Simulation summary

bare WC(0001), ending in W, surface W atom (bonded to 3 C; level with the surface's top heavy atom; one of 12 alike); r2SCAN+rVV10; internuclear distance of the tungsten-carbon bond 2.16 angstrom